Computed values

We ran r2SCAN meta-GGA on delafossite AgO2Yb and found that its shear modulus is 30.9 GPa, its modulus of elasticity is 85.3 GPa, its Poisson's ratio σ is 0.38, its density is 8.23 g cm⁻³, its modulus of hydrostatic compression is 116 GPa and its universal elastic anisotropy index is 7.5. When IO8P2Rb (C2/m) is calculated with r2SCAN meta-GGA, the heat of formation is -1.68 eV/atom. We ran r2SCAN+rVV10 on Ba2BiS6U (C2/m) and found that its per-atom electron population of the occupied U(5f) states is 2.9, its occupied U 5f band centre relative to the VBM is -0.87 eV, its per-atom electron population of the occupied S(3p) states is 4.8 and its occupied S 3p band centre relative to the VBM is -1.96 eV. When NbAuZn4 (P6/mmm) is calculated with r2SCAN meta-GGA, the per-atom electron population of the occupied Nb(4d) states is 5.3, the barycentre of the filled part of the Nb 4d band referenced to the Fermi energy is -2.11 eV, the per-atom electron population of the occupied Au(5d) states is 9.7, the barycentre of the filled part of the Au 5d band referenced to the Fermi energy is -4.98 eV, the per-atom electron population of the occupied Zn(3d) states is 10 and the barycentre of the filled part of the Zn 3d band referenced to the Fermi energy is -7.72 eV.